Computed values

crystal & case & method & remark & log10 of the reaction rate per free site in s⁻¹ from the gas phase at 1 Torr and 25 °C & log10 of the reaction rate per free site in s⁻¹ from the gas phase at 1 Torr and 250 °C & log10 of the reaction rate per free site in s⁻¹ from the gas phase at 1 Torr and 600 °C & base-10 logarithm of the first-order rate constant in s⁻¹ for reaction of the adsorbed reactant at 25 °C & base-10 logarithm of the first-order rate constant in s⁻¹ for reaction of the adsorbed reactant at 250 °C \\
\hline
fluorine-terminated (0001) surface of α-quartz SiO$_2$ (9.7 F atoms per nm²) & etch step (*O)SiF3 + H2O(g) → *OH + SiF3(OH)(g) (H2O breaking the last Si-O back bond; once the site has reacted with 1 HF), 1.44 nm² cell & transition-state theory on HSE06-D3(BJ)//r²SCAN+rVV10 & r2SCAN+rVV10 missed its lab check on barriers & -13.1 & -6.9 & -3.4 & -7.2 & 0.5 \\